{"compound": "bilayer of H-MoSTe (S-Mo-Te from the bottom) on H-MoSTe (Te-Mo-S from the bottom) in AbA BcB stacking", "system": "sites lettered from the bottom, anions in capitals", "method": "r2SCAN+rVV10", "remark": "not checked against measurements", "VBM at Γ relative to the vacuum level above [eV]": -3.861, "share of the VBM partial charge density in layer 1 from the bottom [%]": 47, "share of the VBM partial charge density in layer 2 from the bottom [%]": 53, "E_C(K) − E_vac,top [eV]": -3.517, "share of the CBM partial charge density in layer 1 from the bottom [%]": 100, "share of the CBM partial charge density in layer 2 from the bottom [%]": 0.00}